DFT results

1. free pair of neutral hydrogen and molybdenum atoms, lowest electronic state found, relative to the separate atoms: scalar-relativistic LDA (remark: not checked against measurements) interaction energy ΔE_int at 1.2 Å 0.355 eV, interaction energy ΔE_int at 1.3 Å -1.140 eV, interaction energy ΔE_int at 1.4 Å -2.058 eV
2. free pair of neutral arsenic and lead atoms, lowest electronic state found, relative to the separate atoms: scalar-relativistic LDA (remark: not checked against measurements) interaction energy ΔE_int at 0.8 Å 598.0 eV, interaction energy ΔE_int at 0.9 Å 365.7 eV, interaction energy ΔE_int at 1 Å 225.6 eV
3. an isolated pair of neutral Mg and Ni atoms, lowest electronic state found, relative to the separate atoms: scalar-relativistic Hartree-Fock (remark: not checked against measurements) interaction energy ΔE_int at 1.6 Å 6.752 eV, interaction energy ΔE_int at 1.8 Å 4.048 eV, interaction energy ΔE_int at 2 Å 2.681 eV, interaction energy ΔE_int at 2.2 Å 2.001 eV
4. free pair of neutral lithium and nickel atoms, lowest electronic state found, relative to the separate atoms: scalar-relativistic CCSD(T) (remark: not checked against measurements) interaction energy ΔE_int at 0.07 Å 10358.6 eV, interaction energy ΔE_int at 0.1 Å 6077.9 eV, interaction energy ΔE_int at 0.125 Å 4253.8 eV, interaction energy ΔE_int at 0.15 Å 3117.3 eV, interaction energy ΔE_int at 0.2 Å 1802.8 eV, interaction energy ΔE_int at 0.25 Å 1106.7 eV
5. free pair of neutral carbon and oxygen atoms, lowest electronic state found, relative to the separate atoms: scalar-relativistic Hartree-Fock (remark: not checked against measurements) interaction energy ΔE_int at 0.05 Å 9980.0 eV, interaction energy ΔE_int at 0.07 Å 6398.7 eV, interaction energy ΔE_int at 0.1 Å 3848.9 eV, interaction energy ΔE_int at 0.125 Å 2717.8 eV, interaction energy ΔE_int at 0.15 Å 1997.9 eV, interaction energy ΔE_int at 0.2 Å 1171.1 eV
6. free pair of neutral bromine and molybdenum atoms, lowest electronic state found, relative to the separate atoms: scalar-relativistic PBE0 (remark: not checked against measurements) interaction energy ΔE_int at 0.3 Å 9209.9 eV, interaction energy ΔE_int at 0.35 Å 6138.7 eV, interaction energy ΔE_int at 0.4 Å 4285.1 eV, interaction energy ΔE_int at 0.45 Å 3121.2 eV, interaction energy ΔE_int at 0.5 Å 2243.9 eV, interaction energy ΔE_int at 0.6 Å 1200.7 eV
7. isolated neutral Ag–Ag atom pair, lowest electronic state found, relative to the separate atoms: scalar-relativistic ωB97M-V (remark: not checked against measurements) interaction energy ΔE_int at 2.4 Å -1.550 eV
8. free pair of neutral boron and phosphorus atoms, lowest electronic state found, relative to the separate atoms: scalar-relativistic r²SCAN (remark: not checked against measurements) interaction energy ΔE_int at 0.3 Å 836.7 eV, interaction energy ΔE_int at 0.35 Å 586.6 eV, interaction energy ΔE_int at 0.4 Å 418.6 eV, interaction energy ΔE_int at 0.45 Å 304.3 eV, interaction energy ΔE_int at 0.5 Å 225.6 eV, interaction energy ΔE_int at 0.6 Å 131.4 eV